DFT results

We ran HSE on ⅔ H + ⅓ OH on diamond (111) at −3% strain and found that its ionisation potential is 4.19 eV.
We ran our DFT code (r2SCAN) on the Si(111) surface with 2/3 ML CH3 and 1/3 ML I and found that its ionisation potential is 4.68 eV and its electron affinity is 3.92 eV.
We ran VASP (HSE06) on CN-terminated Si-face 3C-SiC(111) under +1% strain and found that its ionisation potential is 11.2 eV and its electron affinity is 9.04 eV.